Calculated properties

When TaNbF8 (Cmmm) is calculated with HSE06+D3(BJ), the computed bandgap is 0.96 eV. When tetragonal Gd2BiO2 (I4/mmm) (+0.5% uniaxial strain along [001]) is calculated with PBEsol (remark: without LO-TO splitting), the ω_max(Γ) is 506 cm-1. We ran MACE-MPA-0 (machine-learned potential) on monoclinic Y6C3Se2S (C2/m) and found that its lowest Γ-point phonon frequency excluding acoustic modes (imaginary reported as negative) is 112.5 cm-1. We ran PET-OMAD-S (machine-learned potential) on trigonal TiNb2Al9 (P-3m1) and found that its shear sound speed (polycrystalline) is 3.523 km s⁻¹ and its elastic Debye temperature θD is 469.4 K. When monoclinic BaKAuF6 (C2) is calculated with r²SCAN-L (remark: doubtful), the electron band mass is 4.04 m0. When ZrSi2CGe2 (Imm2) (+1.5% biaxial strain in the (100) plane) is calculated with HISS, the atomic volume is 19.0 Å^3/atom. We ran r²SCAN+D3(BJ) on CsKTe (P4/nmm) and found that its computed smallest valence-to-conduction band gap at the same k-point is 2.471 eV. When rhombohedral Y2AsTe (R3m) is calculated with PBEsol+SOC, the mean density of states in a window of roughly ±0.2 eV centred on EF is 0.523 states/eV per atom and the average band velocity magnitude at EF is 3.754 10⁵ m/s.